First-principles data

According to DFT (LDA), TiZrHf₂Si₄ in Pm has a theoretical bandgap of 0.0 eV. At the MS-PBEl level, MnRuAs2P2 in P2/m (1 + 1 superlattice) shows an electronic density of states near the Fermi level (within about 0.4 eV) of 0.263 states/eV per atom, a spin polarization near EF of -76.23 % and a maximum atom-resolved spin moment of 1.204 Bohr magnetons.